DFT results

As vacancy with 2 added H near the interface of Al2O3 on As-terminated In0.5Ga0.5As(001), top interface Al2O3/In0.5Ga0.5As(001) with As termination, no. 1, 1.1 Å on the In0.5Ga0.5As side by r2SCAN meta-GGA (remark: one site in one model; not checked against measurements) -> binding energy (positive if bound) relative to 2 separate atoms of interstitial H 9.1 Å into the In0.5Ga0.5As (Fermi level at the VBM of In0.5Ga0.5As) 2.07 eV, binding energy (positive if bound) relative to 2 separate atoms of interstitial H 9.1 Å into the In0.5Ga0.5As (Fermi level at mid-gap of In0.5Ga0.5As) 2.27 eV, binding energy (positive if bound) relative to 2 separate atoms of interstitial H 9.1 Å into the In0.5Ga0.5As (Fermi level at the CBM of In0.5Ga0.5As) 2.46 eV